With GGA-PBEsol, we obtain for CrNbC2 [Pmm2] a wavenumber of the lowest-lying optical phonon at the Brillouin zone centre (negative if imaginary) of 224.8 cm⁻¹.